Simulation summary

We ran WC on Hf$_2$TaC$_2$ (space group R$\bar{3}$m) and found that its density of states within about 0.2 eV of the Fermi level is 0.668 states/eV per atom.